Q: What does r²SCAN give for Fe₆ScSn₆ (space group P6/mmm)?
A: The K0 is 107 GPa.

Q: What does r²SCAN give for Be₂MgSe₃ (space group Cc)?
A: The K0 is 67 GPa.

Q: What does r²SCAN give for CZnZr₂ (space group Cmcm)?
A: The K0 is 134 GPa.

Task: estimate the r²SCAN result for Al₂O₄Sr (space group C2).
Answer: K0 85 GPa

Q: What does r²SCAN give for Ba3GdRu2O9 (space group P63/mmc)?
A: The K0 is 126 GPa.

Task: estimate the GGA-PBEsol result for MoNTa (space group P4/nmm).
Answer: K0 329 GPa

Task: estimate the r²SCAN result for AlFe₂V (space group Fm3̄m).
Answer: K0 239 GPa

Q: What does r²SCAN give for ordered V₃Ge₀.₅Si₀.₅ (space group Pm3̄)?
A: The K0 is 201 GPa.

Q: What does r²SCAN give for orthorhombic LuNiO₃?
A: The K0 is 208 GPa.

Q: What does r²SCAN give for AgAsO₂ (space group C2)?
A: The K0 is 48 GPa.

Task: estimate the r²SCAN result for Mg₁₅Si (space group P6̄m2).
Answer: K0 42 GPa

Q: What does r2SCAN+U give for perovskite O₃ScV?
A: The K0 is 202 GPa.